α-cristobalite SiO$_{2}$(101) with a single-silanol density of 4.9 nm⁻², band of the Si-O stretch of OH bonded to Si (mixed with the bend of OH bonded to Si; motion of the slab's own bonds; the 3rd highest in wavenumber of 3 such; one mode per cell) at the reacting site after the step O-HfBr3* + H → O-HfBr2* + HBr (earlier: HfBr4 binds at O-H and loses Br as HBr), 1.6 nm² supercell | DFT-PBEsol (remark: the product may have lower forms) | average bond length for the stretching mode: 1.651 Å